Calculated properties

the P21/c monoclinic phase of HfO2 with Sr dopants on 3.12% of cation sites and Ta co-dopants on 6.25% (stress-free, one quasi-random Hf29Ta2SrO64 cell) was studied in r2SCAN+rVV10, where its mean Bader charge on Ta atoms equals 3.04 e, its mean Bader charge on Hf atoms equals 2.72 e, its mean Bader charge on Sr atoms equals 1.58 e and its mean Bader charge on O atoms equals -1.35 e.